Calculated properties

Formula, Case, Theory, Remark, Change in formation energy at a hydrostatic volume change of -1.5% (charge 0) [meV], Change in formation energy at a hydrostatic volume change of +1.5% (charge 0) [meV], Change in formation energy at -2% biaxial strain in the (001) plane (charge 0) [meV], Change in formation energy at +2% biaxial strain in the (001) plane (charge 0) [meV], Change in formation energy at -1% strain under uniaxial stress along [100] in the most favourable orientation (charge 0) [meV], Change in formation energy at +1% strain under uniaxial stress along [100] in the most favourable orientation (charge 0) [meV]
aluminum nitride (AlN), "Si–vacancy defect pair (Si_Al–V_N), in its lowest form at each charge", HSE06, not checked against measurements, -50, 38, -599, 484, -100, 92